{"formula": "HfTi₃WC₅", "sg": "R3m", "xc": "PBEsol", "formation energy per atom [eV atom⁻¹]": -0.76}
{"formula": "cubic TiS2", "sg": "Fd-3m", "case": "+2.25% shear strain between [001] and [110]", "xc": "HSE12s", "theoretical energy band gap [eV]": 0.24, "observed": "unstrained TiS2 (CdI2 type, P-3m1): band gap = 0.3 eV (single crystal)"}
{"formula": "Mo₃CrAl₂C₂", "sg": "P3m1", "xc": "LDA", "density of electronic states g(E) within roughly 0.2 eV on either side of the Fermi level [states/eV per atom]": 0.665}
{"formula": "EuPt", "sg": "P6₃/mmc", "xc": "LDA", "density of electronic states g(E) within roughly 0.2 eV on either side of the Fermi level [states/eV per atom]": 3.904, "mean Fermi speed [10⁵ m/s]": 0.608, "spin polarisation in the vicinity of the Fermi level [%]": 90.54, "largest atomic spin magnetic moment [μB]": 6.617}